When K2Zr(IO3)6 (R-3, rhombohedral) (temperature: 600 K) is calculated with r²SCAN, the κ_L,a is 0.93 W m-1 K-1, the κ_L,b is 0.93 W m-1 K-1 and the lattice part of the thermal conductivity along c is 0.89 W m-1 K-1.
We ran r²SCAN on CaLa2F8 (C2/m, monoclinic) (temperature: 300 K) and found that its κ_L,a is 1.7 W m-1 K-1, its κ_L,b is 2.4 W m-1 K-1 and its lattice part of the thermal conductivity along c is 2.0 W m-1 K-1.
We ran r²SCAN+U on Ca3FeRhO6 (R-3c, rhombohedral) (temperature: 600 K) and found that its κ_L,a is 2.0 W m-1 K-1, its κ_L,b is 2.0 W m-1 K-1 and its lattice part of the thermal conductivity along c is 3.6 W m-1 K-1.
When FeGe(BO3)2 (P-1, triclinic) (temperature: 300 K) is calculated with r²SCAN+U, the κ_L,a is 18 W m-1 K-1, the κ_L,b is 18 W m-1 K-1 and the lattice part of the thermal conductivity along c is 12 W m-1 K-1.
We ran r²SCAN on calcium zirconate (CaZrO3) (R3c, rhombohedral) (temperature: 300 K) and found that its κ_L,a is 8.9 W m-1 K-1, its κ_L,b is 8.9 W m-1 K-1 and its lattice part of the thermal conductivity along c is 8.4 W m-1 K-1. In the lab, CaZrO3 (Pnma) shows a thermal conductivity of 4.6 W/(m K) (commercial dielectric ceramic grade).
We ran r²SCAN on Cu2MgO4 (I4_1/a, tetragonal) (temperature: 600 K) and found that its κ_L,a is 3.1 W m-1 K-1, its κ_L,b is 3.1 W m-1 K-1 and its lattice part of the thermal conductivity along c is 3.1 W m-1 K-1.
When Cs2IrOCl5 (Cmcm) (at 300 K) is calculated with r²SCAN+rVV10, the κ_L,a is 0.55 W m-1 K-1, the κ_L,b is 0.35 W m-1 K-1 and the lattice part of the thermal conductivity along c is 0.40 W m-1 K-1.
We ran r²SCAN on SrPtRuO6 (P312, trigonal) (temperature: 600 K) (remark: metallic, and in good metals electrons carry most of the heat; the lattice part leaves out scattering by electrons, so may be too high) and found that its κ_L,a is 3.4 W m-1 K-1, its κ_L,b is 3.4 W m-1 K-1 and its lattice part of the thermal conductivity along c is 1.5 W m-1 K-1.
We ran r²SCAN on MnPd3O8 (R-3m, rhombohedral) (temperature: 600 K) and found that its phononic part of the thermal conductivity is 28 W m-1 K-1, its isotopically pure lattice thermal conductivity is 29 W m-1 K-1, its lattice thermal conductivity at a grain size of 100 nm is 16 W m-1 K-1, its lattice heat diffusivity is 9.3 mm²/s, its isochoric heat capacity per unit volume is 3.02 MJ/(m³ K) and its heat-capacity-weighted anharmonic linewidth (% of frequency) is 0.64.
We ran r²SCAN+rVV10 on Cu2BeSnTe4 (I-4, tetragonal) (temperature: 600 K) and found that its phononic part of the thermal conductivity is 4.1 W m-1 K-1, its isotopically pure lattice thermal conductivity is 4.1 W m-1 K-1, its lattice thermal conductivity at a grain size of 100 nm is 2.4 W m-1 K-1, its lattice heat diffusivity is 2.7 mm²/s, its isochoric heat capacity per unit volume is 1.53 MJ/(m³ K) and its heat-capacity-weighted anharmonic linewidth (% of frequency) is 3.2.
We ran r²SCAN on Cr2VSe4 (C2/m, monoclinic) (temperature: 300 K) and found that its phononic part of the thermal conductivity is 8.7 W m-1 K-1, its isotopically pure lattice thermal conductivity is 9.0 W m-1 K-1, its lattice thermal conductivity at a grain size of 100 nm is 5.7 W m-1 K-1, its lattice heat diffusivity is 4.4 mm²/s, its isochoric heat capacity per unit volume is 1.97 MJ/(m³ K) and its heat-capacity-weighted anharmonic linewidth (% of frequency) is 0.67.
When ringwoodite (magnesium orthosilicate) (temperature: 300 K) is calculated with r²SCAN, the phononic part of the thermal conductivity is 33 W m-1 K-1, the isotopically pure lattice thermal conductivity is 34 W m-1 K-1, the lattice thermal conductivity at a grain size of 100 nm is 19 W m-1 K-1, the lattice heat diffusivity is 11 mm²/s, the isochoric heat capacity per unit volume is 2.91 MJ/(m³ K) and the heat-capacity-weighted anharmonic linewidth (% of frequency) is 0.79. In experiments on Mg2SiO4 (forsterite, Pnma), the thermal conductivity is 5.573 W/(m K).